DFT results

crystal, symmetry, case, theory, remark, result
BaAlGaSe4, Ama2, +3% uniaxial strain along [001], r²SCAN, -, εs 8.7
Ba2CrNbS5O, I4mm, -, PBEsol+DMFT, not the ground state, calculated band-gap energy 0.00 eV